Calculated properties

the gas-phase ligand exchange BBr3 + Al(CH3)3 → BBr2CH3 + Al(CH3)2Br
functional: transition-state theory with Eckart tunneling on r2SCAN-D4//ωB97X-D3(BJ)
remark: not checked against measurements; overstated, as the saddle lies below the reactants
log10 of the rate constant in cm³ molecule⁻¹ s⁻¹ (100 °C, high-pressure limit): -15.4
log10 of the rate constant in cm³ molecule⁻¹ s⁻¹ (200 °C, high-pressure limit): -15.3
log10 of the rate constant in cm³ molecule⁻¹ s⁻¹ (300 °C, high-pressure limit): -15.1
log10 of the rate constant in cm³ molecule⁻¹ s⁻¹ (400 °C, high-pressure limit): -15.0

the gas-phase ligand exchange Zn(CH3)2 + SiH2Cl2 → Zn(CH3)Cl + SiH2ClCH3
functional: transition-state theory with Eckart tunneling on r2SCAN-D4//ωB97X-D3(BJ)
remark: not checked against measurements
log10 of the rate constant in cm³ molecule⁻¹ s⁻¹ (100 °C, high-pressure limit): -27.1
log10 of the rate constant in cm³ molecule⁻¹ s⁻¹ (200 °C, high-pressure limit): -24.4
log10 of the rate constant in cm³ molecule⁻¹ s⁻¹ (300 °C, high-pressure limit): -22.6
log10 of the rate constant in cm³ molecule⁻¹ s⁻¹ (400 °C, high-pressure limit): -21.3

abstraction Al(CH3)2Cl(g) + Cl(g) → Al(CH2)(CH3)Cl(g) + HCl(g)
functional: transition-state theory with Eckart tunneling on r2SCAN-D4//ωB97X-D3(BJ)
remark: in ωB97M-V at 300 °C it's limited by collisions, so only an upper bound; overstated, as the saddle lies below the reactants; the pair may be trapped as a complex
log10 of the rate constant in cm³ molecule⁻¹ s⁻¹ (100 °C, high-pressure limit): -9.4
log10 of the rate constant in cm³ molecule⁻¹ s⁻¹ (200 °C, high-pressure limit): -9.3
log10 of the rate constant in cm³ molecule⁻¹ s⁻¹ (300 °C, high-pressure limit): -9.3
log10 of the rate constant in cm³ molecule⁻¹ s⁻¹ (400 °C, high-pressure limit): -9.2

the gas-phase silylation WH2Cp2 + Si2H6 → WH(SiH3)Cp2 + SiH4
functional: transition-state theory with Eckart tunneling on PBE0-D3(BJ)//ωB97X-D3(BJ)
remark: not checked against measurements; a lower saddle may exist
log10 of the rate constant in cm³ molecule⁻¹ s⁻¹ (100 °C, high-pressure limit): -37.2
log10 of the rate constant in cm³ molecule⁻¹ s⁻¹ (200 °C, high-pressure limit): -32.3
log10 of the rate constant in cm³ molecule⁻¹ s⁻¹ (300 °C, high-pressure limit): -29.2
log10 of the rate constant in cm³ molecule⁻¹ s⁻¹ (400 °C, high-pressure limit): -26.9

gas-phase ligand exchange Cu(iPr-amd) + SiH2Cl2 → CuCl + SiH2ClN(C(CH3)(NCH(CH3)2))(CH(CH3)2), iPr-amd: N,N'-diisopropylacetamidinate
functional: transition-state theory with Eckart tunneling on ωB97M-V//ωB97X-D3(BJ)
remark: not checked against measurements; a lower saddle may exist; overstated, as the saddle lies below the reactants; the pair may be trapped as a complex
log10 of the rate constant in cm³ molecule⁻¹ s⁻¹ (100 °C, high-pressure limit): -10.9
log10 of the rate constant in cm³ molecule⁻¹ s⁻¹ (200 °C, high-pressure limit): -12.0
log10 of the rate constant in cm³ molecule⁻¹ s⁻¹ (300 °C, high-pressure limit): -12.7
log10 of the rate constant in cm³ molecule⁻¹ s⁻¹ (400 °C, high-pressure limit): -13.2

gas-phase reaction MoCl5 + cyclo[OSiH2OSiH2OSiH2] → Mo(OSiH2OSiH2OSiH2Cl)Cl4, second reactant: a molecular model of a siloxane ring of three Si; surface modeled: silica
functional: transition-state theory with Eckart tunneling on ωB97M-V//ωB97X-D3(BJ)
remark: not checked against measurements
log10 of the rate constant in cm³ molecule⁻¹ s⁻¹ (100 °C, high-pressure limit): -22.7
log10 of the rate constant in cm³ molecule⁻¹ s⁻¹ (200 °C, high-pressure limit): -21.2
log10 of the rate constant in cm³ molecule⁻¹ s⁻¹ (300 °C, high-pressure limit): -20.1
log10 of the rate constant in cm³ molecule⁻¹ s⁻¹ (400 °C, high-pressure limit): -19.4

gas-phase reaction SiCl(CH3)3 + cyclo[OSiH2OSiH2] → Si(CH3)3(OSiH2OSiH2Cl), second reactant: a molecular model of a siloxane ring of two Si; surface modeled: silica
functional: transition-state theory with Eckart tunneling on r2SCAN-D4//ωB97X-D3(BJ)
remark: not checked against measurements
log10 of the rate constant in cm³ molecule⁻¹ s⁻¹ (100 °C, high-pressure limit): -24.7
log10 of the rate constant in cm³ molecule⁻¹ s⁻¹ (200 °C, high-pressure limit): -22.6
log10 of the rate constant in cm³ molecule⁻¹ s⁻¹ (300 °C, high-pressure limit): -21.2
log10 of the rate constant in cm³ molecule⁻¹ s⁻¹ (400 °C, high-pressure limit): -20.2

CuCl + SiH3 → Cu + SiH3Cl (abstraction, gas phase)
functional: transition-state theory with Eckart tunneling on CCSD(T)//ωB97X-D3(BJ)
remark: not checked against measurements; in ωB97M-V at 300 °C it's limited by collisions, so only an upper bound; overstated, as the saddle lies below the reactants; its basis overbinds saddles with such heavy atoms, so the barrier is probably too low
log10 of the rate constant in cm³ molecule⁻¹ s⁻¹ (100 °C, high-pressure limit): -9.3
log10 of the rate constant in cm³ molecule⁻¹ s⁻¹ (200 °C, high-pressure limit): -9.3
log10 of the rate constant in cm³ molecule⁻¹ s⁻¹ (300 °C, high-pressure limit): -9.3
log10 of the rate constant in cm³ molecule⁻¹ s⁻¹ (400 °C, high-pressure limit): -9.2

reaction of SiCl(CH3)3 with HI to form SiI(CH3)3 and HCl in the gas phase
functional: transition-state theory with Eckart tunneling on r2SCAN-D4//ωB97X-D3(BJ)
remark: the same calculation in ωB97M-V missed its lab check on rates
log10 of the rate constant in cm³ molecule⁻¹ s⁻¹ (100 °C, high-pressure limit): -32.9
log10 of the rate constant in cm³ molecule⁻¹ s⁻¹ (200 °C, high-pressure limit): -28.7
log10 of the rate constant in cm³ molecule⁻¹ s⁻¹ (300 °C, high-pressure limit): -25.9
log10 of the rate constant in cm³ molecule⁻¹ s⁻¹ (400 °C, high-pressure limit): -23.9

the gas-phase oxidative addition Ru(Me-amd)2(CO) + H2O → RuH(Me-amd)2(OH)(CO), Me-amd: N,N'-dimethylacetamidinate
functional: transition-state theory with Eckart tunneling on r2SCAN-D4//ωB97X-D3(BJ)
remark: the same calculation in ωB97M-V missed its lab check on rates; part of the path wasn't followed, so the barrier may be higher; may be far slower at low pressure
log10 of the rate constant in cm³ molecule⁻¹ s⁻¹ (100 °C, high-pressure limit): -21.9
log10 of the rate constant in cm³ molecule⁻¹ s⁻¹ (200 °C, high-pressure limit): -20.2
log10 of the rate constant in cm³ molecule⁻¹ s⁻¹ (300 °C, high-pressure limit): -19.0
log10 of the rate constant in cm³ molecule⁻¹ s⁻¹ (400 °C, high-pressure limit): -18.2

gas-phase reaction Si(CH3)3(OCH3) + cyclo[OSiH2OSiH2OSiH2] → Si(CH3)3(OSiH2OSiH2OSiH2OCH3), second reactant: a molecular model of a siloxane ring of three Si; surface modeled: silica
functional: transition-state theory with Eckart tunneling on PW6B95-D3(BJ)//ωB97X-D3(BJ)
remark: not checked against measurements
log10 of the rate constant in cm³ molecule⁻¹ s⁻¹ (100 °C, high-pressure limit): -29.4
log10 of the rate constant in cm³ molecule⁻¹ s⁻¹ (200 °C, high-pressure limit): -26.6
log10 of the rate constant in cm³ molecule⁻¹ s⁻¹ (300 °C, high-pressure limit): -24.7
log10 of the rate constant in cm³ molecule⁻¹ s⁻¹ (400 °C, high-pressure limit): -23.4

reaction of NbF5 with N2H4 to form Nb(NH2NH)F4 and HF in the gas phase
functional: transition-state theory with Eckart tunneling on CCSD(T)//ωB97X-D3(BJ)
remark: the same calculation in ωB97M-V missed its lab check on rates; the pair may be trapped as a complex; its basis overbinds saddles with such heavy atoms, so the barrier is probably too low
log10 of the rate constant in cm³ molecule⁻¹ s⁻¹ (100 °C, high-pressure limit): -16.8
log10 of the rate constant in cm³ molecule⁻¹ s⁻¹ (200 °C, high-pressure limit): -16.3
log10 of the rate constant in cm³ molecule⁻¹ s⁻¹ (300 °C, high-pressure limit): -16.0
log10 of the rate constant in cm³ molecule⁻¹ s⁻¹ (400 °C, high-pressure limit): -15.7

gas-phase abstraction Ir(MeCp)(cod) + H → Ir(cyclo[CH2CH2CHCHCH2CHCHCH])(MeCp) + H2, cod: 1,5-cyclooctadiene
functional: transition-state theory with Eckart tunneling on PW6B95-D3(BJ)//ωB97X-D3(BJ)
remark: not checked against measurements
log10 of the rate constant in cm³ molecule⁻¹ s⁻¹ (100 °C, high-pressure limit): -11.5
log10 of the rate constant in cm³ molecule⁻¹ s⁻¹ (200 °C, high-pressure limit): -11.3
log10 of the rate constant in cm³ molecule⁻¹ s⁻¹ (300 °C, high-pressure limit): -11.1
log10 of the rate constant in cm³ molecule⁻¹ s⁻¹ (400 °C, high-pressure limit): -11.0

formation of CH3Si(CH3)2SiCl3 from SiCl(CH3)3 and SiCl2 via gas-phase insertion
functional: transition-state theory with Eckart tunneling on PBE0-D3(BJ)//ωB97X-D3(BJ)
remark: the same calculation in ωB97M-V missed its lab check on rates; may be far slower at low pressure
log10 of the rate constant in cm³ molecule⁻¹ s⁻¹ (100 °C, high-pressure limit): -19.8
log10 of the rate constant in cm³ molecule⁻¹ s⁻¹ (200 °C, high-pressure limit): -18.9
log10 of the rate constant in cm³ molecule⁻¹ s⁻¹ (300 °C, high-pressure limit): -18.2
log10 of the rate constant in cm³ molecule⁻¹ s⁻¹ (400 °C, high-pressure limit): -17.7

reaction of SiCl(CH3)3 with HCOOH to form SiCl(CH3)2(OCHO) and CH4 in the gas phase
functional: transition-state theory with Eckart tunneling on CCSD(T)//ωB97X-D3(BJ)
remark: the same calculation in ωB97M-V missed its lab check on rates
log10 of the rate constant in cm³ molecule⁻¹ s⁻¹ (100 °C, high-pressure limit): -37.6
log10 of the rate constant in cm³ molecule⁻¹ s⁻¹ (200 °C, high-pressure limit): -32.9
log10 of the rate constant in cm³ molecule⁻¹ s⁻¹ (300 °C, high-pressure limit): -29.8
log10 of the rate constant in cm³ molecule⁻¹ s⁻¹ (400 °C, high-pressure limit): -27.6

ligand redistribution CrO2Cl2(g) + AlH3(g) → CrH(O)2Cl(g) + AlH2Cl(g)
functional: transition-state theory with Eckart tunneling on r2SCAN-D4//ωB97X-D3(BJ)
remark: not checked against measurements; overstated, as the saddle lies below the reactants; the pair may be trapped as a complex
log10 of the rate constant in cm³ molecule⁻¹ s⁻¹ (100 °C, high-pressure limit): -10.4
log10 of the rate constant in cm³ molecule⁻¹ s⁻¹ (200 °C, high-pressure limit): -10.9
log10 of the rate constant in cm³ molecule⁻¹ s⁻¹ (300 °C, high-pressure limit): -11.2
log10 of the rate constant in cm³ molecule⁻¹ s⁻¹ (400 °C, high-pressure limit): -11.4

formation of PtH(OH)Cl2(CO) from PtCl2(CO) and H2O by gas-phase oxidative addition
functional: transition-state theory with Eckart tunneling on PW6B95-D3(BJ)//ωB97X-D3(BJ)
remark: the same calculation in ωB97M-V missed its lab check on rates; may be far slower at low pressure; the pair may be trapped as a complex
log10 of the rate constant in cm³ molecule⁻¹ s⁻¹ (100 °C, high-pressure limit): -26.4
log10 of the rate constant in cm³ molecule⁻¹ s⁻¹ (200 °C, high-pressure limit): -23.7
log10 of the rate constant in cm³ molecule⁻¹ s⁻¹ (300 °C, high-pressure limit): -21.8
log10 of the rate constant in cm³ molecule⁻¹ s⁻¹ (400 °C, high-pressure limit): -20.5

ligand redistribution MoOF4(g) + AlH(CH3)2(g) → MoH(O)F3(g) + Al(CH3)2F(g)
functional: transition-state theory with Eckart tunneling on PBE0-D3(BJ)//ωB97X-D3(BJ) (ωB97X-V for some structures)
remark: not checked against measurements; in ωB97M-V at 300 °C it's limited by collisions, so only an upper bound; overstated, as the saddle lies below the reactants
log10 of the rate constant in cm³ molecule⁻¹ s⁻¹ (100 °C, high-pressure limit): -9.5
log10 of the rate constant in cm³ molecule⁻¹ s⁻¹ (200 °C, high-pressure limit): -9.4
log10 of the rate constant in cm³ molecule⁻¹ s⁻¹ (300 °C, high-pressure limit): -9.4
log10 of the rate constant in cm³ molecule⁻¹ s⁻¹ (400 °C, high-pressure limit): -9.4

ligand redistribution RuF5(g) + SiH2Cl2(g) → RuHF4(g) + SiHCl2F(g)
functional: transition-state theory with Eckart tunneling on ωB97M-V//ωB97X-D3(BJ)
remark: not checked against measurements; overstated, as the saddle lies below the reactants
log10 of the rate constant in cm³ molecule⁻¹ s⁻¹ (100 °C, high-pressure limit): -9.6
log10 of the rate constant in cm³ molecule⁻¹ s⁻¹ (200 °C, high-pressure limit): -10.1
log10 of the rate constant in cm³ molecule⁻¹ s⁻¹ (300 °C, high-pressure limit): -10.8
log10 of the rate constant in cm³ molecule⁻¹ s⁻¹ (400 °C, high-pressure limit): -11.4

the gas-phase ligand exchange NbCl5 + Al(CH3)3 → Nb(CH3)Cl4 + Al(CH3)2Cl
functional: transition-state theory with Eckart tunneling on r2SCAN-D4//ωB97X-D3(BJ)
remark: not checked against measurements; in ωB97M-V at 300 °C it's limited by collisions, so only an upper bound; overstated, as the saddle lies below the reactants
log10 of the rate constant in cm³ molecule⁻¹ s⁻¹ (100 °C, high-pressure limit): -9.6
log10 of the rate constant in cm³ molecule⁻¹ s⁻¹ (200 °C, high-pressure limit): -10.0
log10 of the rate constant in cm³ molecule⁻¹ s⁻¹ (300 °C, high-pressure limit): -10.7
log10 of the rate constant in cm³ molecule⁻¹ s⁻¹ (400 °C, high-pressure limit): -11.3

formation of ZrCl3 and SiH3Cl from ZrCl4 and SiH3 via gas-phase abstraction
functional: transition-state theory with Eckart tunneling on PBE0-D3(BJ)//ωB97X-D3(BJ)
remark: not checked against measurements
log10 of the rate constant in cm³ molecule⁻¹ s⁻¹ (100 °C, high-pressure limit): -13.7
log10 of the rate constant in cm³ molecule⁻¹ s⁻¹ (200 °C, high-pressure limit): -13.4
log10 of the rate constant in cm³ molecule⁻¹ s⁻¹ (300 °C, high-pressure limit): -13.2
log10 of the rate constant in cm³ molecule⁻¹ s⁻¹ (400 °C, high-pressure limit): -13.0

gas-phase reaction Al(CH3)3 + B(OH)(OSiH3)2 → Al(OB(OSiH3)2)(CH3)2 + CH4, second reactant: a molecular model of boron's hydroxyl; surface modeled: silica
functional: transition-state theory with Eckart tunneling on r2SCAN-D4//ωB97X-D3(BJ)
remark: not checked against measurements; overstated, as the saddle lies below the reactants
log10 of the rate constant in cm³ molecule⁻¹ s⁻¹ (100 °C, high-pressure limit): -11.5
log10 of the rate constant in cm³ molecule⁻¹ s⁻¹ (200 °C, high-pressure limit): -12.2
log10 of the rate constant in cm³ molecule⁻¹ s⁻¹ (300 °C, high-pressure limit): -12.7
log10 of the rate constant in cm³ molecule⁻¹ s⁻¹ (400 °C, high-pressure limit): -13.0

the gas-phase reaction Ru(C2H5)Cp(CO)2 + Si(OH)(CH3)(OSiH3)2 → Ru(OSi(CH3)(OSiH3)2)Cp(CO)2 + C2H6, second reactant: a molecular model of a silanol beside a methyl; surface modeled: a low-k organosilicate
functional: transition-state theory with Eckart tunneling on PBE0-D3(BJ)//ωB97X-D3(BJ)
remark: not checked against measurements
log10 of the rate constant in cm³ molecule⁻¹ s⁻¹ (100 °C, high-pressure limit): -47.5
log10 of the rate constant in cm³ molecule⁻¹ s⁻¹ (200 °C, high-pressure limit): -41.1
log10 of the rate constant in cm³ molecule⁻¹ s⁻¹ (300 °C, high-pressure limit): -36.9
log10 of the rate constant in cm³ molecule⁻¹ s⁻¹ (400 °C, high-pressure limit): -34.0

gas-phase conversion of IrCl3 to Ir(SiH3)Cl2 via silylation by SiH4 with release of HCl
functional: transition-state theory with Eckart tunneling on r2SCAN-D4//ωB97X-D3(BJ)
remark: not checked against measurements; in ωB97M-V at 300 °C it's limited by collisions, so only an upper bound; overstated, as the saddle lies below the reactants; strong spin-orbit coupling is left out
log10 of the rate constant in cm³ molecule⁻¹ s⁻¹ (100 °C, high-pressure limit): -9.4
log10 of the rate constant in cm³ molecule⁻¹ s⁻¹ (200 °C, high-pressure limit): -9.3
log10 of the rate constant in cm³ molecule⁻¹ s⁻¹ (300 °C, high-pressure limit): -9.3
log10 of the rate constant in cm³ molecule⁻¹ s⁻¹ (400 °C, high-pressure limit): -9.3